Simulation summary

We ran DFT-HSE06 on Ba4SrAu5 [P4/mmm, tetragonal] (remark: doubtful: it includes the strain energy of another functional's geometry) and found that its formation energy is -0.66 eV/atom.

We ran DFT-r2SCAN on SrYAgSSe2 [Cmcm, orthorhombic] and found that its formation energy is -1.81 eV/atom.

We ran DFT-r2SCAN on MnFe2Ni [P3m1, trigonal] and found that its formation energy is 0.12 eV/atom.

When CuBiO3 [Pnma, orthorhombic] is calculated with DFT-r2SCAN (remark: doubtful: it includes the strain energy of another functional's geometry), the formation energy is -0.95 eV/atom.

We ran r2SCAN+D3(BJ) on KCaAs [P4/nmm, tetragonal] (remark: doubtful: it includes the strain energy of another functional's geometry) and found that its formation energy is -1.04 eV/atom.

When TaW2SnS8 [Cm, monoclinic] is calculated with HSE06+D3(BJ) (remark: doubtful: it includes the strain energy of another functional's geometry), the formation energy is -0.80 eV/atom.

We ran DFT (LDA) on Hg5SeTe4 [I-4, tetragonal] (remark: doubtful: it includes the strain energy of another functional's geometry) and found that its formation energy is -0.16 eV/atom.

We ran DFT-PBEsol on Cs2CaCdI6 [P-3m1, trigonal] and found that its formation energy is -1.49 eV/atom.

When Ir4CuAl5 [P4/mmm, tetragonal] is calculated with DFT-PBEsol, the formation energy is -0.79 eV/atom.

We ran BEEF-vdW on RaAg2SnSe4 [I222, orthorhombic] (remark: doubtful: it includes the strain energy of another functional's geometry) and found that its formation energy is -0.74 eV/atom.

We ran AM05 on Ti6Ir7Al16 [Fm-3m, cubic] (remark: doubtful: it includes the strain energy of another functional's geometry) and found that its formation energy is -0.74 eV/atom.

We ran DFT-r2SCAN on Ba2Au3Zn4Ge [P-4m2, tetragonal] and found that its formation energy is -0.49 eV/atom.

We ran DFT-PBEsol on Ta6FeAl2 [P-62m] and found that its formation energy is -0.16 eV/atom.

We ran DFT-r2SCAN on Mn5Co [P-62m, hexagonal] (remark: doubtful: it includes the strain energy of another functional's geometry) and found that its formation energy is 0.46 eV/atom.

When NbIr4Al5 [P4/mmm] is calculated with r2SCAN+SOC (remark: doubtful: it includes the strain energy of another functional's geometry), the formation energy is -0.89 eV/atom.

We ran RPA@r2SCAN on SnGeC4Si2 [I-4, tetragonal] and found that its formation energy is 0.09 eV/atom.